First-principles data

r2SCAN+rVV10 run on H-terminated GaP(001)-(2×2), neutral S atom on P's site, one H atom per surface dimer, 1.18 nm² supercell (remark: includes a rearrangement of the surface) finished: mean length of the S atom's bonds to the host (in the top atomic layer (a covered site)) = 2.42 Å, mean length of the S atom's bonds to the host (in the top atomic layer (a threefold site next to one anion)) = 2.28 Å, average bond length between S in the third atomic layer and its host neighbors = 2.34 angstrom, mean S–host nearest-neighbor distance in the fifth atomic layer = 2.44 angstrom